Calculations on a Sr-for-Zr substitution neighboring a Ta-for-Zr substitution (Sr$_{\mathrm{Zr}}$–Ta$_{\mathrm{Zr}}$) in monoclinic zirconium dioxide (P2$_1$/c) (charge 0, spin 1/2, about C1 symmetry, nucleus: Zr with 7 O at 1.98 to 2.47 Å, 2.1 Å from the atom with the most spin) with hybrid DFT (HSE06) (remark: this charge is never the stable one; the isotropic part lacks core polarization) yield a ⁹¹Zr anisotropic hyperfine coupling constant b (A∥ = a + 2b) of -0.93 MHz.

With DD-PBE0 on HSE06 geometries, we obtain for an Y-for-Hf substitution neighboring H at an interstitial site (Y$_{\mathrm{Hf}}$–H$_{\mathrm{i}}$) in HZO (HfZrO$_4$) (Pc) (polar orthorhombic phase, Hf and Zr in alternate (001) planes, charge +1, spin 1/2, about C1 symmetry, nucleus: Zr with 7 O at 2.06 to 2.24 Å, 2.16 Å from the atom with the most spin) (remark: the isotropic part lacks core polarization) a ⁹¹Zr anisotropic hyperfine coupling constant b (A∥ = a + 2b) of -0.57 MHz.